LiCu9Fe10O20 (space group P2/m) by r²SCAN+U → crystallographic density Dx 5.29 g cm⁻³, E_compound − E_competing phases 37 meV/atom
NiAl2S4 (space group P-3m1) by r2SCAN → average volume per atom 19.9 Å^3/atom
Sr2MnGe2 (space group Cmcm) by r2SCAN → formation energy from the elements -0.61 eV/atom
BaLu2HfO6 (space group R3) by r2SCAN → crystallographic density Dx 8.86 g cm⁻³, E_compound − E_competing phases 102 meV/atom, cohesive energy 7.07 eV/atom